Compound	Symmetry	System	Theory	Remark	Result
In2CN (11-20)	No. 166	10.0-Å-thick slab	PBE	-	density of states within about 0.2 eV of the Fermi level 0.582 states/eV per atom
ZrTi2 intermetallic	No. 187	(11-20) slab, 11.7-Å-thick slab	LDA	-	density of states within about 0.2 eV of the Fermi level 1.548 states/eV per atom
LiPd2Sn	-	(110) film, about 9 Å thick	PBE	doubtful	density of states within about 0.2 eV of the Fermi level 0.341 states/eV per atom
Ti3Mo4 intermetallic	No. 12	(110) slab, 4.2-Å-thick slab	optB88-vdW	-	density of states within about 0.2 eV of the Fermi level 1.440 states/eV per atom
NiFe intermetallic	No. 187	(11-20) slab, 6.2-Å-thick slab	PBEsol	-	density of states within about 0.2 eV of the Fermi level 1.057 states/eV per atom; largest spin moment on one atom 2.949 μB
nickel monoaluminide (11-20)	No. 166	8.2-Å-thick slab	r2SCAN	-	density of states within about 0.2 eV of the Fermi level 0.525 states/eV per atom
TiSSe	P3m1	-	PBE+D3(BJ)	-	density of states within about 0.2 eV of the Fermi level 0.249 states/eV per atom; mean Fermi velocity 3.658 10⁵ m/s
cobalt nickel silicide (Co2NiSi6)	No. 139	(100) slab, 3.8-Å-thick slab	r2SCAN+rVV10	doubtful	density of states within about 0.2 eV of the Fermi level 0.478 states/eV per atom
TiGa3	Pm-3m	(111) surface, 6.8 Å film	r2SCAN+SOC	-	density of states within about 0.2 eV of the Fermi level 0.523 states/eV per atom
B27 titanium monosilicide (001)	-	10.0-Å-thick slab	LDA	-	density of states within about 0.2 eV of the Fermi level 0.892 states/eV per atom
NiAs-type vanadium monophosphide	No. 194	-	PBEsol	-	density of states within about 0.2 eV of the Fermi level 0.645 states/eV per atom; mean Fermi velocity 2.346 10⁵ m/s
HfZrTiN3	Imm2	(010) surface, 6.7 Å film	PBEsol	-	density of states within about 0.2 eV of the Fermi level 0.374 states/eV per atom